Calculated properties

crystal  system  theory  remark  result
free-standing (010) slab of polar orthorhombic (Pca21) ZrO2 with 3 cation layers  polar axis c, bare  LDA on r²SCAN+rVV10 geometries  not checked against measurements  E_rel of the parent crystal (reference: bulk monoclinic P21/c) 40.1 meV per cation
rearranged form of amorphous SiO2 with F  one impact of a neutral 35 eV Ar atom, incident along the normal, on a line that passes 0.56 Å from F 1.4 Å below the top and 0.92 Å from Si 2.3 Å below the top, slab at 0 K, at the moment of the greatest force on the projectile  PBEsol on r²SCAN geometries  not checked against measurements; one trajectory, not a mean; a learned potential made the glass  E_pot − E_pot(slab at rest, projectile at ∞) 11.01 eV
gas-phase dissociation Mo(O)Et⁺ (rearranged) → MoEt⁺ (rearranged) + O  -  ωB97M-V//ωB97X-D3(BJ)  not checked against measurements; a ground state's spin is unsure  energy of dissociation at 0 K 5.51 eV
amorphous In-Ga-Zn-O (In:Ga:Zn = 2:3:1)  O atom (bonded to 1 In, 1 Ga and 2 Zn; 3.64 Å from the defect) at an O vacancy (charge +2; the missing O was bonded to 2 Ga and 1 Zn; nearest metals Zn at 1.6 Å, Ga at 2.4 Å, Ga at 2.7 Å, Zn at 3.5 Å and Ga at 3.5 Å)  LAK on r²SCAN geometries  such values missed their lab check; a learned potential made the glass  nuclear quadrupole coupling constant C_Q of ¹⁷O -2.98 MHz
the reaction SiCl3CH2CHCH2* → SiCl2CH2CHCH2* + Cl* on Ni-terminated δ-Ni2Si(100) (axes b < a < c)  -  r²SCAN+rVV10//rev-vdW-DF2  not checked against measurements  ΔEr (each adsorbed species calculated separately) -1.32 eV
a-InGaZnO4 containing one V_O (cooling rate = 3 K/ps)  168-atom sample no. 2  HSE06 + transition-state theory with r²SCAN prefactors  a learned potential made the glass; not checked against measurements; corrected for the glass's own relaxation  lg(D / cm² s⁻¹) at 100 °C, Fermi level at EC, with trapping at charge 0 -20.6; lg(D / cm² s⁻¹) at 200 °C, Fermi level at EC, with trapping at charge 0 -16.1; lg(D / cm² s⁻¹) at 300 °C, Fermi level at EC, with trapping at charge 0 -13.2; lg(D / cm² s⁻¹) at 400 °C, Fermi level at EC, with trapping at charge 0 -11.2
bare TiN(100)  reaction [C2H3O2]* + MoCl5 → Cl* + [C2H3O2]MoCl4* at a full inhibitor layer of acetic acid (bound by AcOH → C2H3O2* + ½ H2; 5.6 per nm²), 1.78 nm² cell, gas at 10 Pa  transition-state theory on r²SCAN+rVV10  not checked against measurements; each molecule is taken to wait as the bound ion; from a constrained structure, not a true saddle; its electronic state is in doubt; with estimated vibrations  log10(k_rev/s⁻¹) at 400 °C 10.5
gaseous SiF4(NHMe2)  name: (dimethylamine)tetrafluorosilicon  ωB97M-V without VV10//ωB97X-D3(BJ)  not checked against measurements  mean static electronic polarisability 8.65 Å³